Calculated properties

When an α-In2Se3-type monolayer of Ga2S3 (at +1% biaxial strain, uniform polarization reversal at fixed lattice, at the transition state) is calculated with r2SCAN+rVV10 (remark: not checked against measurements), the smallest Ga-S separation for Ga atoms having 5 neighbors is 2.20 Å, the distance from 5-coordinate Ga to its farthest S neighbor is 3.42 Å, the smallest Ga-S separation for Ga atoms having 6 neighbors is 2.23 Å and the distance from 6-coordinate Ga to its farthest S neighbor is 3.41 Å.
When SiH2(NHtBu)2 adsorbed on dried amorphous SiO2, with strained, exposed Si and 1.4 free OH per nm² (molecular adsorbate, areal density 0.69 nm⁻²) is calculated with rev-vdW-DF2//r2SCAN+rVV10 (remark: the same calculation in r2SCAN+rVV10 missed its lab check; one small patch, and a learned potential made the glass; the surface is metastable, as it has a lower form), the E_ads (negative for stable adsorption) is -1.80 eV.
We ran DD-PBE0 on HSE06 geometries on Sb substituting for Ga (SbGa) in wurtzite GaN (space group P63mc) (charge +1, spin 1/2, about C3v symmetry, nucleus: Ga with 4 N at 1.93 to 1.97 Å, 5.16 Å from the atom with the most spin, mean of 3 alike) (remark: the isotropic part lacks core polarization) and found that its isotropic hf interaction constant a of ⁶⁹Ga is 3.83 MHz and its dipolar hyperfine coupling T(⁶⁹Ga) (A∥ = A_iso + 2T) is 2.35 MHz.
We ran ωB97M-V/SMD//B3LYP-D4 on the aqueous cleavage of the Si-O bond of SiH(OH)2-OSiH3 (a cluster model of hydrogen silsesquioxane) by acid hydrolysis with H3O⁺ (3 additional explicit water molecules, 1 M etchant, associative mechanism) (remark: this method missed its lab check; the change with temperature is unreliable; probably too high, as the hydronium must stay beside the bond) and found that its largest free energy barrier at 80 °C measured from the reactants or any preceding minimum is 95.2 kJ/mol, its common logarithm of the transition-state theory (TST) rate per bond per second in 1 molar etchant at 80 °C is -1.2, its largest free energy barrier at 160 °C measured from the reactants or any preceding minimum is 111.4 kJ/mol and its common logarithm of the transition-state theory (TST) rate per bond per second in 1 molar etchant at 160 °C is -0.5.
When an O atom (neighbours Ga at 1.88 Å (which has 4 O), Ga at 1.91 Å (6 O), Zn at 1.94 Å (4 O); 2.53 Å from the defect) at interstitial H (charge -1; as H on metal; nearest metals Ga at 1.5 Å, Ga at 2.0 Å, Ga at 3.2 Å, Zn at 3.3 Å and Ga at 3.6 Å) in gallium zinc oxide (amorphous, 5 Ga per 1 Zn) is calculated with r²SCAN (remark: not checked against measurements; a learned potential made the glass; usually not the lowest form at this charge; includes a lasting rearrangement of the glass; without the cell's charged background, about 0.2 eV higher per unit of positive charge; with the core hole its sign may differ), the initial-state O 1s core-level binding energy shift relative to the O average in the defect-free film is -0.75 eV and the initial-state contribution to the O 1s binding energy shift, referenced to the same atom with no defect present is -1.34 eV.
When an O atom (bonded to 2 Ga and 1 Zn at 1.82 to 1.99 Å) in amorphous 1:3:2 indium-gallium-zinc oxide (defect-free quenched configuration #4) is calculated with LAK on r2SCAN geometries (remark: such values missed their lab check; a learned potential made the glass), the ¹⁷O NMR quadrupolar coupling parameter C_Q is 4.81 MHz.
We ran DFT-LDA on wurtzite Al0.67Sc0.33N with Mg on 4.17% of the cation sites and Hf on 4.17% of the cation sites (stress-free, one quasi-random Al28Sc16Hf2Mg2N48 cell, single domain) (remark: the same calculation in r2SCAN+rVV10 missed its lab check) and found that its d33 is 56.4 pm/V, its d31 is -19.7 pm/V, its d15 is -2.3 pm/V and its d33,f with in-plane substrate clamping, along c is 20.40 pm/V.
We ran r²SCAN on a single Ru interstitial in a-C:H with 36% H content (averaged over cells with only the lowest-energy site of each counted) (remark: not checked against measurements; the glass is a bond-switching model; inside a band) and found that its (2+/+) thermodynamic transition level above the valence band edge is -1.08 eV.
When the reaction cyclo[C(C)CCHC(CC)CHCH]* → CCHC(CC)CHCHCC* on Ru(0001) precovered with 9.8 O per nm² (1.02 nm² surface supercell) is calculated with rev-vdW-DF2 (remark: this method missed its lab check on clean surfaces' barriers; the layer rearranges into a higher form than its reference, and a lower one may exist; an adsorbed state may be short-lived), the reverse activation barrier from the adsorbed product is 0.84 eV.
When grain boundary diffusion of F in bcc Mo along the Σ5(310)[001] symmetric tilt boundary is calculated with RPBE (remark: the same calculation in r2SCAN missed its lab check), the F interstitial migration barrier along [001] is 0.68 eV and the F interstitial migration barrier along [1-30] is 0.73 eV.
When ordered As-for-Si substitution (1 per 32 Si sites) in Si (space group Fd-3m) (electrically neutral I-43m cell of Si31As, shear loading along [11-2] on (111), fully relaxed apart from the imposed shear) is calculated with r²SCAN, the ΔV/V_0 at shear strain γ = 42% is -6.3 % and the ΔV/V_0 at shear strain γ = 45.5% is -7.6 %.
When Cu substituting for Hf (CuHf) in Hf1 O4 Zr1 (space group Pc) (polar orthorhombic phase, Hf and Zr in alternate (001) planes, charge +2, spin 3/2, about C1 symmetry, nucleus: O with 2 Hf at 2.08 to 2.16 Å, 1 Zr at 2.24 Å and 1 O at 2.31 Å, 5.03 Å from the atom with the most spin) is calculated with HSE (remark: a lower, rearranged state exists), the ¹⁷O HFC principal value A_ii (lowest in magnitude) is -1.52 MHz, the intermediate-magnitude principal value of the ¹⁷O hyperfine tensor is -1.90 MHz, the ¹⁷O A-tensor eigenvalue of largest magnitude is -46.4 MHz and the core-polarization contribution to the ¹⁷O isotropic hyperfine coupling constant is 12.8 MHz.
When pyrite-type RhSe2 (structure optimized with r2SCAN) is calculated with r²SCAN, the product of bulk resistivity and electron mean free path, ρ₀λ, for constant mean free path is 12.1 ×10⁻¹⁶ Ω m².
When the gas-phase reaction [Al(vinyl)Cl2]2 → 2 Al(vinyl)Cl2 is calculated with a collision-limit estimate on PBE0-D3(BJ) (remark: not checked against measurements), the log10 of the upper limit to the high-pressure-limit rate constant (s⁻¹) at 200 °C is 5.6, the log10 of the upper limit to the high-pressure-limit rate constant (s⁻¹) at 300 °C is 8.1 and the log10 of the upper limit to the high-pressure-limit rate constant (s⁻¹) at 400 °C is 9.8.
When an O atom (neighbours Zn at 1.87 Å (which has 4 O), In at 2.06 Å (5 O), In at 2.08 Å (6 O)) in amorphous 4:2:3 indium-gallium-zinc oxide (pristine, quenched model 2, 1 eV broadening, energies calibrated against the measured ZnO peak) is calculated with LAK with a full core hole on r2SCAN geometries (remark: not checked against measurements; a learned potential made the glass), the O K-edge absorption cross section at the 1st of 3 peaks is 0.76 Mb, the X-ray absorption cross-section σ at the 2nd of 3 O K-edge peaks is 0.78 Mb and the O K-edge XANES intensity at the top of peak 3 of 3 (as a cross section) is 0.47 Mb.
When a Zn atom (with a share of the trapped electrons; neighbours O at 1.94, 2.00 and 2.04 Å; nearest metal Zn at 2.46 Å; 4.22 Å from the defect) at interstitial H (charge -1; as a hydroxyl; nearest metals Ga at 2.4 Å, Zn at 2.4 Å, Zn at 2.6 Å, Zn at 2.7 Å and Zn at 2.9 Å) in amorphous 2:1:2 indium-gallium-zinc oxide is calculated with LAK ΔSCF on r2SCAN geometries (remark: not checked against measurements; a learned potential made the glass; metals trap two of the electrons, and in HSE06 such forms are almost never as stable as charge +1; includes a lasting rearrangement of the glass; without the cell's charged background, about 0.2 eV higher per unit of positive charge), the ΔE_B(Zn 2p) with respect to the pristine-film Zn average is 0.04 eV.
When Pd on Ag's site next to a vacancy of Ag in Ag (space group Fm-3m) (in the lowest form on its migration path) is calculated with GGA-PBEsol (remark: a rival form or path lies close; this method missed its lab check), the trace of the relaxation volume tensor is -7.9 Å^3.
We ran LAK with a full core hole on r2SCAN geometries on an O atom (neighbours Ga at 1.83 Å (which has 4 O), In at 2.10 Å (5 O), In at 2.14 Å (5 O)) in amorphous 4:1:1 indium-gallium-zinc oxide (pristine, quenched model 2, 1 eV broadening, energies calibrated against the measured ZnO peak) (remark: not checked against measurements; a learned potential made the glass) and found that its O K-edge absorption cross section at the 1st of 3 peaks is 0.78 Mb, its X-ray absorption cross-section σ at the 2nd of 3 O K-edge peaks is 0.81 Mb and its O K-edge XANES intensity at the top of peak 3 of 3 (as a cross section) is 0.91 Mb.
We ran r2SCAN+rVV10 on NF3 adsorbed on bare Ge(100), with buckled dimers (p(2×2)) (coverage 0.78 per nm², reacted: split into NF2 (on Ge) and F (on Ge), 1 F-N bond opened) (remark: this method missed its lab check; other products may be lower) and found that its energy of reactive adsorption from the gas phase, negative for exothermic adsorption is -3.51 eV.
When H2 adsorbed on a full inhibitor layer of 3-hexyne (bound by hexyne + H* → C6H11*; 2.5 per nm²) on amorphous HfO2 with 6.7 OH per nm² (1.19 nm² cell, gas at 10 Pa) is calculated with transition-state theory on ωB97M-V//r2SCAN+rVV10 (remark: r2SCAN+rVV10 missed its lab check on layers' densities and losses; one patch of a glass that a learned potential made), the log10 of the equilibrium site occupancy (fraction of sites) by the intact molecule at 250 °C, neglecting reactions is -7.9.
We ran detailed balance with unit sticking on r2SCAN+rVV10//rev-vdW-DF2 on AlCp adsorbed on Al-terminated Al3Ti(110) (remark: the same calculation in rev-vdW-DF2 missed its lab check on binding energies) and found that its log10 of the rate constant for desorption in s⁻¹ at 200 °C is -7.8, its log10 of the rate constant for desorption in s⁻¹ at 300 °C is -3.7 and its log10 of the rate constant for desorption in s⁻¹ at 400 °C is -0.8.
We ran r2SCAN+rVV10 on monoclinic Hf0.5Zr0.5O2, space group P21/c, doped with gadolinium (6.25% of cation sites) and containing 1.56% compensating oxygen vacancies (in-plane lattice fixed to the polar phase's (001) plane at +3% biaxial strain, most stable orientation of this phase, one Hf15Zr15Gd2O63 special quasirandom structure) and found that its effective CN of Gd is 6.7, its average bond length of Gd is 2.304 Å, its effective CN of Hf is 6.5, its average bond length of Hf is 2.128 Å, its effective CN of Zr is 6.5 and its average bond length of Zr is 2.143 Å.
When dissociative electron attachment to gas-phase FeOF2 yielding FeOF⁻ + F is calculated with PBE0-D3(BJ)//ωB97X-D3(BJ) (remark: not checked against measurements; the double hybrid and the other functionals disagree), the 0 K thermochemical limit for the reaction is 1.09 eV.
We ran HSE on self-trapped holes (a peroxide at charge +2) in amorphous In-Ga-Zn oxide (In:Ga:Zn = 1:1:2) (on atoms within a few Å of an O site at the top of the valence band, originally bonded to Ga at 1.84 Å, Zn at 1.91 Å, Zn at 1.97 Å) (remark: a learned potential made the glass; not checked against measurements, and a related check on crystals missed; a single hole may be bound too weakly; one site in one model) and found that its (2+/+) thermodynamic transition level below the conduction band edge is 1.38 eV, its (+/0) thermodynamic transition level below the conduction band edge is 2.09 eV, its (2+/+) thermodynamic transition level above the valence band edge is 1.02 eV and its (+/0) thermodynamic transition level above the valence band edge is 0.30 eV.
When SiClF on Si/Ti-terminated Ti5Si3(0001) is calculated with rev-vdW-DF2 (remark: this method missed its lab check; the program warned about an electronic state), the formation energy relative to HF(g), SiH4(g), HCl(g) and H2(g) is -3.77 eV.
When one H2O molecule in PSG with a 1:8 P:Si atomic ratio (modeled as Si32P4O74) is calculated with PBE0-D3(BJ) on r2SCAN+rVV10 geometries (remark: not checked against measurements; the glass is a bond-switching model), the median over 5 cells of the minimum solution energy (relative to the free gas, negative if bound) is -0.52 eV.
We ran r²SCAN on one N atom replacing one O atom in a-InGaZnO4 cooled at a rate of 270 K ps⁻¹ (O site, original bond lengths Ga–O 1.84 Å, Zn–O 1.98 and 2.15 Å, In–O 2.20 Å, E_F at the CBM, referenced to ½N2 and ½O2) (remark: a learned potential made the glass; not checked against measurements, and a related check on crystals missed; one site in one model) and found that its formation energy in charge state +1 is 5.79 eV and its formation energy in charge state -1 is 3.93 eV.
We ran r²SCAN on a free-standing 0.68 nm thick (110) film of Ir (space group Fm-3m) (5 atomic layers, with 9.5 N atoms/nm² adsorbed in an ordered layer on the top face) (remark: the adsorbed layer is unstable against desorbing as molecules) and found that its density of states at the Fermi energy per conductor atom is 1.35 states/(eV atom).
When OH⁻-mediated Ga–P bond scission in the GaP model cluster Ga(OH)2(H2O)-PH2 in water (1 further explicit water, etchant at 1 mol/L, hydrolysis) is calculated with ωB97M-V/C-PCM//B3LYP-D4 (remark: this method missed its lab check; includes the metal's uptake of water; the metal may hold too few waters; with so few waters the separated reactants lie too high, so the etchant seems too reactive), the reactant-complex free energy at 25 °C, referenced to the free reactants is -102.5 kJ/mol, the G(TS1) − G(separated reactants) for Ga-O formation and Ga-P cleavage at 25 °C is -2.6 kJ/mol, the Gibbs energy of the intermediate relative to the separated reactants (with the bond broken and no new group other than water on the metal, 25 °C) is -25.6 kJ/mol and the Gibbs energy ΔG of the post-reactive complex relative to the reactants at infinite separation (25 °C) is -108.0 kJ/mol.
We ran rev-vdW-DF2//r2SCAN+rVV10 on Si2H6 adsorbed on AlN(0001), with NH2 on three in four of the top Al atoms and NH3 on the rest (coverage 1.00 per nm², intact) (remark: not checked against measurements; the slab has an unscreened polarization field) and found that its E_ads (negative for stable adsorption) is -0.30 eV.
When a parallel bilayer of ZrS2 on H-MoTe2 in AbA CaB stacking (atomic planes listed from the bottom, A/B/C for anions, layers strained to share one in-plane unit cell) is calculated with DFT-LDA (remark: not checked against measurements; rough, as the gap is nearly or fully closed), the E_VBM − E_vac (top side) is -5.616 eV and the CBM energy referenced to the top-surface vacuum level is -5.714 eV.
When 1H-WSe2 monolayer, free-standing, with one top-side Se point vacancy and one In atom is calculated with HSE06+rVV10 on r2SCAN+rVV10 geometries (remark: the same calculation in r2SCAN+rVV10 missed its lab check), the adsorption energy at the most stable site, relative to the isolated atom (positive = bound) is 2.50 eV, the transition-state energy relative to the isolated atom, for passage through the sheet is 3.62 eV, the energy at the most stable site relative to an adatom on the pristine sheet is -1.62 eV and the energy change from an adatom on the pristine sheet to the transition state for crossing the sheet is 4.50 eV.